Calculated properties

* molybdenum (Mo) (Im-3m), step edge parallel to [0-11] (vicinal tilt toward (100)) between (211) terraces, non-reconstructed (411) vicinal slab, 1 ML step height, 4.5 Å terrace width: DFT (PBEsol) (remark: the same calculation in r2SCAN+rVV10 missed its lab check; depends on the convention for the terraces' area, here their perpendicular projection) formation energy per step-edge period 409 meV, step energy per unit length 92.6 meV/Å
* ion-pair production in the gas phase (e + Te(NCO)2 → Te(NCO)⁺ + NCO⁻ + e): r²SCAN-D4//ωB97X-D3(BJ) (remark: not checked against measurements) thermochemical threshold Eth(0 K) 7.67 eV
* low-density a-InGaZnO4 model with ρ = 4.75 g·cm⁻³, O atom (of a hydroxyl; neighbours Ga at 1.85 Å (which has 4 O), In at 2.22 Å (5 O); H at 0.983 Å; 0.98 Å from the defect) at interstitial H (charge -1; as a hydroxyl; nearest metals Ga at 2.3 Å, In at 2.6 Å, Zn at 3.0 Å, Ga at 3.1 Å and In at 3.1 Å): HSE06 on r²SCAN geometries (remark: such values missed their lab check; a learned potential made the glass; metals trap two of the electrons, and in HSE06 such forms are almost never as stable as charge +1; the sign means little, as η is near 1) C_Q (e²qQ/h) of ¹⁷O 6.49 MHz, quadrupole asymmetry parameter η 0.77
* elemental ruthenium (Ru) (P63/mmc), substitutional Co dopant: PBEsol on r²SCAN geometries (remark: not checked against measurements) dissolution energy of Co, referenced to bulk Co 0.38 eV